Simulation summary

| compound | case | method | remark | segregation energy from its most stable form, off the lattice sites beside an empty Si site, in bulk NiSi2 (negative if bound) [eV] |
|---|---|---|---|---|
| C substituting for Si at the Σ5 (310)[001] symmetric tilt grain boundary in fluorite NiSi2 | substituting on the most open Si site, one solute atom per 0.92 nm² | r2SCAN | not checked against measurements | -2.12 |